Simulation summary

According to r2SCAN+rVV10, MgSeO3·6H2O [R3] has a ΔE_f of -1.2 eV per atom. As measured, it has a formation enthalpy of -2704.4 kJ/mol for MgSeO3(H2O)6 (298 K).
According to PBEsol, scheelite-type EuAsO4 has a ΔE(f → empty bands) in the Hubbard-I limit of 8.4 eV.
According to r2SCAN+U, BaFeO2 [Cmcm] has a net magnetization of 0.0 μB/atom.
At the PBE level, the titanium sulfide TiS2 [#58] shows a ΔE_f of -1.2 eV per atom. In experiments on TiS2 (hexagonal, P-3m1), the formation enthalpy is -407.1 kJ/mol (298 K).
According to r2SCAN+U, the lithium niobium vanadium oxide Li2NbV3O8 [#212] (element: Li) has a calculated band gap after filling with lithium of 0.00 eV.
According to r2SCAN, Lu4IrAu3 intermetallic [#229] has a V/N of 21 Å³/atom.
According to r2SCAN+rVV10, the lithium vanadium chloride Li2VCl4 [#74] has a ΔE_f of -2.0 eV per atom.
At the r2SCAN level, the dysprosium platinum silicide DyPtSi [#62] (remark: the crystal is unstable) shows an energy released on O2 uptake of 10.46 eV per molecule.
According to r2SCAN, mullite-type Bi2Ga4O9 has a ΔE_f of -1.8 eV per atom.
According to r2SCAN+U, Li2MnTeO6 [#163] has a (∂P/∂T)_V at 300 K (r2SCAN+U) of 2.64 MPa/K.
At the r2SCAN level, Ti4MoAl3 [I4/mmm] shows a V/N of 16 Å³/atom.
At the r2SCAN level, vacancy-ordered double perovskite Rb2PdBr6 shows a calculated band gap of 0.7 eV.